Calculated properties

compound; system; theory; remark; (+2/0) charge transition level above the VBM of β-Ga2O3 [eV]
an O vacancy near the interface of amorphous Al2O3 on β-Ga2O3(-201); 0.7 Å into the amorphous Al2O3 from interface 2; HISS; "one site in one model; a lower structure may be missing; the same calculation in HSE06 missed its lab check"; 4.57
oxygen vacancy near the a-SiO2/β-Ga2O3(010) interface; 3.7 Å into the β-Ga2O3 from interface 1, at a site bonded to 3 Ga; TASK; "one site in one model; the same calculation in HSE06 missed its lab check"; 2.28